AlN (space group No. 186), H interstitial at a threading edge dislocation, Burgers vector 1/3⟨11-20⟩, line along [0001], glide plane (1-100), core structure: 4 ring, one defect per 10.0 Å of line
functional: r2SCAN meta-GGA
distance from H to its nearest atom (in the bulk, charge +1): 1.01 Å
Löwdin charge of H (in the bulk, charge +1): 0.25 e

GaAs (space group No. 216), interstitial H at the As core of the vacancy-type Frank partial dislocation, Burgers vector b = 1/3⟨111⟩, dislocation line ∥ ⟨110⟩, stacking fault plane (111), most stable core found, defect spacing along the line 16.0 Å
functional: r2SCAN meta-GGA
distance from H to its nearest atom (at the core, charge +1): 1.52 Å
Löwdin charge of H (at the core, charge +1): 0.02 e
distance of its best site from the core's centre (charge +1): 1.3 Å
excess Voronoi volume of its best site in the clean core (charge +1): 4.7 %

SiC (space group No. 216), H_i at the C-terminated core of the 90° Shockley partial, Burgers vector 1/6⟨112⟩, line along ⟨110⟩, glide plane (111), core structure: glide set, with the double-period reconstruction, one defect per 12.3 Å of line
functional: r2SCAN meta-GGA
distance from H to its nearest atom (at the core, charge 0): 1.09 Å
Löwdin charge of H (at the core, charge 0): 0.17 e
Hirshfeld moment of H (at the core, charge 0): 0.02 μB
distance of its best site from the core's centre (charge 0): 1.4 Å
excess Voronoi volume of its best site in the clean core (charge 0): -0.4 %